DFT results

compound  symmetry  functional  result
Zr6AlSi  P-6m2  mTASK  DOS within ~0.2 eV of E_F 0.520 states/eV per atom
CoAg  R-3m  HSE06  theoretical band gap 0.00 eV